r2SCAN gives the barium magnesium gallium germanide Ba2Mg4GaGe3 [P-4m2] a real part of the dielectric function at 633 nm of 8.1 and an imaginary part of the relative permittivity at 633 nm of 11.